{"formula": "(100)-oriented cubic Ga1 Pd2 Zr1 surface", "sg": "Fm-3m", "case": "top layer half a layer of Pd, then ZrGa", "xc": "r²SCAN", "isotropic surface stress f (tensile positive) [N/m]": 2.5}
{"formula": "A15 trichromium silicide", "case": "neutral vacant Cr site (VCr), μ_Cr at the Cr-rich limit", "xc": "r²SCAN", "defect formation energy without geometry optimisation [eV]": 2.10, "Δμ_tot [Bohr magnetons]": 2}
{"formula": "Zr2Pd2GaBi", "sg": "I-42d", "case": "(001) surface, ending in 2 Pd over Zr, from the bulk band edges", "xc": "r²SCAN", "E_vac − E_VBM [eV]": 4.3}
{"formula": "chalcopyrite CdGeAs2", "sg": "I-42d", "case": "neutral As vacancy, As-rich", "xc": "r2SCAN+rVV10", "defect formation energy without geometry optimisation [eV]": 2.53}
{"formula": "(001)-oriented monoclinic Cl1 O3 Sm1 Ti1 surface", "sg": "C2/m", "case": "top layer Cl, then Sm, from the bulk band edges", "xc": "HSE", "remark": "4f levels left out", "E_vac − E_VBM [eV]": 8.3}
{"formula": "orthorhombic arsenic dioxide (AsO2)", "sg": "Pnma", "case": "(100)-oriented surface, top layer O (out of 3 O), then As, 2 O (out of 3 O) and As", "xc": "r2SCAN+rVV10", "outward displacement of the outermost O atoms relative to the slab centre [Å]": -0.14}
{"formula": "monoclinic ordered Hf0.5Zr0.5O2", "sg": "Pc", "case": "Si–Sc defect pair (SiHf–ScHf), ordered alloy", "xc": "HSE", "remark": "the host may rearrange around Sc_Hf–Si_Hf(+1)", "binding energy Eb (Sc(Hf)^× + Si(Hf)^• -> (Sc(Hf)–Si(Hf))^•, positive if bound) [eV]": 0.13}
{"formula": "(110)-oriented tetragonal ordered Hg0.5Cd0.5Se surface", "sg": "I-42d", "case": "top layer HgCdSe2, then HgCdSe2", "xc": "r2SCAN+rVV10", "surface energy γ [J m⁻²]": 0.4}
{"formula": "(111)-oriented orthorhombic La1 O12 Y7 surface", "sg": "I212121", "case": "top layer 2 O, then 4 O, 2 O and 4 O, from the bulk band edges", "xc": "HSE", "electron affinity (EA) [eV]": 1.3}
{"formula": "VCoNiRh", "sg": "Pmmm", "case": "(001) surface, ending in VRh over CoNi", "xc": "r²SCAN", "work function φ [eV]": 4.8}
{"formula": "AgBSe2", "sg": "C2/c", "case": "(010) surface, ending in 2 Se over Ag", "xc": "r2SCAN+rVV10", "surface energy γ [J m⁻²]": 0.3}
{"formula": "trigonal Ca2 P2 Sr1", "sg": "P-3m1", "case": "Li-on-Ca substitution (LiCa), under the most favorable growth conditions for the defect", "xc": "r2SCAN+rVV10 with HSE06 band edges", "formation energy in the +3 charge state with the Fermi level at the valence band maximum [eV]": 1.29, "formation energy in the +2 charge state with the Fermi level at the valence band maximum [eV]": 1.79, "formation energy in the +1 charge state with the Fermi level at the valence band maximum [eV]": 2.16, "formation energy in the 0 charge state with the Fermi level at the valence band maximum [eV]": 1.47, "formation energy in the -1 charge state with the Fermi level at the valence band maximum [eV]": 1.92}
{"formula": "monoclinic Mg2 Te3 Zn1", "sg": "Cc", "case": "Al-on-Mg substitution (AlMg), Wyck. 4a, frac. coords. 0 0.08 0", "xc": "DD-RSH-CAM", "(-/+) thermodynamic transition level above the valence band edge [eV]": 2.85, "(-/+) thermodynamic transition level below the conduction band edge [eV]": 0.69}
{"formula": "(001)-oriented orthorhombic lanthanum indate surface", "case": "top layer 2 O, then O, from the bulk band edges", "xc": "HSE", "electron affinity (EA) [eV]": 2.0}
{"formula": "4H-silicon carbide", "sg": "P63mc", "case": "P–Be defect pair (PSi–BeSi)", "xc": "HSE", "remark": "shallow levels aren't counted", "q_max (most positive stable charge) [e]": 0, "minimum stable charge [e]": -1}
{"formula": "rhombohedral Br8 Ca3 Mn1", "sg": "R-3m", "xc": "r2SCAN+U+rVV10", "E_hull [meV atom⁻¹]": 11, "density [g/cm³]": 3.65}
{"formula": "monoclinic O8 Te3 Zn2", "sg": "C2/c", "case": "Zn-on-Te antisite (ZnTe), site 4e, (x, y, z) = (0, 0.87, 0.25), μ limit with the lowest defect E_form", "xc": "r2SCAN with HSE06 band edges", "remark": "further charges may be stable", "formation energy in the -1 charge state with the Fermi level at the valence band maximum [eV]": 4.89, "formation energy in the -2 charge state with the Fermi level at the valence band maximum [eV]": 6.39}
{"formula": "(10-11)-oriented rhombohedral Fe1 Ni2 O6 Pd1 surface", "sg": "R3", "case": "top layer Ni, then O and, on the other side, top layer O, then Fe, O and O", "xc": "r²SCAN", "averaged surface energy E_surf [J m⁻²]": 1.42, "half the trace of the mean surface stress tensor (tensile positive) [N/m]": -0.5}
{"formula": "Ba3SrSb2O9", "sg": "P-1", "case": "Sr on Ba's site, site 2i at 0.01 1.0 0.25, in the growth that favours it most", "xc": "r2SCAN with HSE06 band edges", "E_form (EF at midgap) [eV]": 0.04}
{"formula": "triclinic Cu2 S1 Se3 Sn1 Zn1", "sg": "P1", "case": "vacant Cu site (VCu), Wyckoff position 1a at (0.3, 0.76, 0.53), chemical potentials most favourable to the defect", "xc": "r2SCAN with HSE06 band edges", "E_form (EF at midgap) [eV]": 0.40}
{"formula": "orthorhombic strontium magnesium fluoride (SrMgF4)", "sg": "Cmcm", "case": "(100)-oriented surface, top layer SrMgF4, then SrMgF4, from the bulk band edges", "xc": "r²SCAN", "electron affinity (EA) [eV]": 0.2}
{"formula": "hexagonal Ge1 Ni3 Te2", "sg": "P63/mmc", "xc": "r2SCAN+rVV10", "exfoliation energy (E_exf) [meV/Å²]": 30.0, "exfoliation energy per atom [meV atom⁻¹]": 66, "monolayer density of states at the Fermi level [per eV per atom]": 0.52, "monolayer work function [eV]": 4.44, "monolayer thickness between outermost atomic centers [Å]": 5.15}
{"formula": "(10-11)-oriented rhombohedral Al4 Cu1 Pd3 surface", "sg": "R3", "case": "top layer CuAl, then PdAl and, on the other side, top layer PdAl, then PdAl and PdAl", "xc": "r²SCAN", "averaged surface energy E_surf [J m⁻²]": 1.52, "half the trace of the mean surface stress tensor (tensile positive) [N/m]": 1.3}
{"formula": "rhombohedral C1 N2 O1 Sr2", "sg": "R-3m", "case": "Ho-on-Sr substitution (HoSr)", "xc": "r2SCAN with HSE06 band edges", "remark": "further charges may be stable; 4f levels left out", "(-/+) thermodynamic transition level above the valence band edge [eV]": 4.64, "(-/+) thermodynamic transition level below the conduction band edge [eV]": 0.28}